Calculated properties

[r2SCAN+U] titanium vanadium oxide (Ti3VO8) (space group C222): ρ_calc = 3.90 g/cm^3, decomposition energy ΔE_d (compound minus competing phases) = 109 meV atom⁻¹